DFT results

Within DFT-r2SCAN, the AgRu$_{2}$(P$_{2}$O$_{7}$)$_{2}$ (001) surface in P$\bar{1}$ (top layer half a layer of AgRu, then O) is found to have a perpendicular relaxation of the outermost ruthenium atoms away from the slab's central plane of -0.69 Å and a perpendicular relaxation of the outermost silver atoms away from the slab's central plane of -0.45 Å.
Within r2SCAN+rVV10, the high-temperature GeS$_{2}$ (001) surface (top layer 3 S, then 2 S) is found to have a cleavage energy E$_{cl}$ of 12.1 meV Å⁻² and a direction-averaged surface stress (tensile positive) of 0.0 N/m.